{"compound": "LuBiO4", "space_group": "C2/c", "method": "PBEsol", "remark": "doubtful", "static dielectric constant": 24.4}
{"compound": "KCsO", "space_group": "P4/nmm", "method": "LDA", "remark": "doubtful: the cell is unstable against strain in DFT", "elastic constant C11 [GPa]": 33.92, "elastic constant C12 [GPa]": 19.24, "elastic constant C13 [GPa]": 19.22, "elastic constant C33 [GPa]": 47.04, "elastic constant C44 [GPa]": -341.6}
{"compound": "Ba3InO4F", "space_group": "I4/mcm", "method": "optB88-vdW", "remark": "doubtful: it includes the strain energy of another functional's geometry", "formation energy [eV/atom]": -2.84}
{"compound": "HfRh2Cu", "space_group": "P4/mmm", "method": "PET-OMat-S (machine-learned potential)", "remark": "without LO-TO splitting", "highest zone-center phonon frequency [cm-1]": 203}
{"compound": "HfTiGe4", "space_group": "Amm2", "system": "+1.2% biaxial strain in the (001) plane", "method": "PET-OMat-S (machine-learned potential)", "remark": "without LO-TO splitting", "highest zone-center phonon frequency [cm-1]": 237}
{"compound": "Cd3Se2Te", "space_group": "C222", "method": "LDA", "calculated smallest direct gap [eV]": 0.218}
{"compound": "CrB-type NbB", "space_group": "Cmcm", "system": "+1.5% biaxial strain in the (010) plane", "method": "HSE06", "calculated band gap [eV]": 0.00, "experiment": "unstrained NbB (B_f, Cmcm): band gap 0 eV (a metal, no gap)"}
{"compound": "ScCoFeGe2", "space_group": "I-4m2", "system": "-0.75% biaxial strain in the (001) plane", "method": "PBEsol", "calculated band gap [eV]": 0.00}
{"compound": "ScVO4", "space_group": "P2/c", "method": "r2SCAN", "hole mass (harmonic mean over directions) [m_e]": 1.439}
{"compound": "Ir2Ni2GeSi", "space_group": "P4mm", "method": "r2SCAN", "volume [Å³/atom]": 12.7}
{"compound": "Pd3Cu5", "space_group": "Cmmm", "system": "+1.6% uniaxial strain along [001]", "method": "SevenNet-0 (machine-learned potential)", "volume [Å³/atom]": 13.4}
{"compound": "Nb2CN", "space_group": "Amm2", "method": "r2SCAN", "formation energy [eV/atom]": -0.81}